Computed values

We ran PBE on Co3GeSi2Ti3 in P-6 and found that its electronic density of states near the Fermi level (within about 0.4 eV) is 0.740 states/eV per atom.

We ran WC on CNSc2 in P4/mmm and found that its electronic density of states near the Fermi level (within about 0.4 eV) is 0.430 states/eV per atom.

When Se-site As (site 4 of 4) in Se4TaW in P-3m1 (1 in 24) is calculated with rev-vdW-DF2, the electronic density of states near the Fermi level (within about 0.4 eV) is 0.394 states/eV per atom.

We ran BLYP on a neutral H interstitial in Ba2TiNbO6 in P4/mmm (30-atom cell) and found that its electronic density of states near the Fermi level (within about 0.4 eV) is 0.251 states/eV per atom.

We ran PBE+D3(BJ) on Li2Mg in Cmcm and found that its electronic density of states near the Fermi level (within about 0.4 eV) is 0.488 states/eV per atom.

When CoScSi in Pnma is calculated with PBEsol, the electronic density of states near the Fermi level (within about 0.4 eV) is 0.562 states/eV per atom.

We ran SCAN on a substitutional Sb atom in Ge-IV (12.5% Sb) and found that its electronic density of states near the Fermi level (within about 0.4 eV) is 0.343 states/eV per atom.

When B substituting for C in MoSiC2 in P-4m2 (25% B) is calculated with TPSS, the electronic density of states near the Fermi level (within about 0.4 eV) is 0.562 states/eV per atom.

When a neutral Pt vacancy in B20 AlPt in P213 (32-atom cell) is calculated with SCAN (remark: doubtful), the electronic density of states near the Fermi level (within about 0.4 eV) is 0.185 states/eV per atom.

When C4Ti3W in R-3m is calculated with PBE, the electronic density of states near the Fermi level (within about 0.4 eV) is 0.277 states/eV per atom.

When N-site O in B1 InN (12.5% O) is calculated with PBE, the electronic density of states near the Fermi level (within about 0.4 eV) is 0.085 states/eV per atom.

We ran r²SCAN on L12 Cu3Au in Pm-3m and found that its electronic density of states near the Fermi level (within about 0.4 eV) is 0.278 states/eV per atom.

When a neutral Li vacancy (next to 3 Ag, 3 Al, 7 Li and 1 Sn) in AgAlLi5Sn in R3m (32-atom cell) is calculated with PBEsol, the electronic density of states near the Fermi level (within about 0.4 eV) is 0.340 states/eV per atom.

We ran optB88-vdW on Se-site As (next to 3 Hf) in a sheet of Hf3Se8V (4.17% As) and found that its electronic density of states near the Fermi level (within about 0.4 eV) is 0.372 states/eV per atom, its electron spin polarization in an energy window around E_F is 59.93 %, its total spin moment per cell is 3.08 Bohr magnetons and its largest single-site spin moment (m_max) is 1.285 Bohr magnetons.

When 1T-TiSe2 in P-3m1 is calculated with PBE+D3(BJ), the electronic density of states near the Fermi level (within about 0.4 eV) is 0.318 states/eV per atom.

When a neutral Si antisite on the Co site in CoNiSi4 in R-3m (24-atom cell) is calculated with LAK, the electronic density of states near the Fermi level (within about 0.4 eV) is 0.230 states/eV per atom.

When N-site C (next to 1 Hf, 2 Ti and 3 Zr) in HfN7Ti2Zr4 in Cm (14.3% C) is calculated with PBEsol, the electronic density of states near the Fermi level (within about 0.4 eV) is 0.339 states/eV per atom.

We ran GFN1-xTB (tight binding) on C-site B (site 1 of 2) in CGe2Si3 in Cm (1 in 6) and found that its electronic density of states near the Fermi level (within about 0.4 eV) is 0.114 states/eV per atom.

When a neutral Ru vacancy (site 1 of 2) in ordered W0.5Mo0.5Ru3 in P-6m2 (24-atom cell) is calculated with PBE, the electronic density of states near the Fermi level (within about 0.4 eV) is 1.016 states/eV per atom.

We ran r²SCAN on a neutral C vacancy (next to 4 Si) in GeSi2C2Sn in P3m1 (24-atom cell) and found that its electronic density of states near the Fermi level (within about 0.4 eV) is 0.168 states/eV per atom.

We ran PBEsol on Ac in Fm-3m and found that its electronic density of states near the Fermi level (within about 0.4 eV) is 1.597 states/eV per atom.

When TiTaO4 in P4/mmm is calculated with r²SCAN (remark: doubtful), the electronic density of states near the Fermi level (within about 0.4 eV) is 0.547 states/eV per atom and the electron spin polarization in an energy window around E_F is 83.22 %.

We ran r²SCAN on S-site Cl in MoS2Se2V in P-6m2 (25% Cl) and found that its electronic density of states near the Fermi level (within about 0.4 eV) is 0.187 states/eV per atom, its electron spin polarization in an energy window around E_F is -25.79 %, its total spin moment per cell is 0.868 Bohr magnetons and its largest single-site spin moment (m_max) is 0.879 Bohr magnetons.

When Sc substituting for Hf in rock-salt HfC in Fm-3m (1 in 16) is calculated with PBEsol, the electronic density of states near the Fermi level (within about 0.4 eV) is 0.153 states/eV per atom.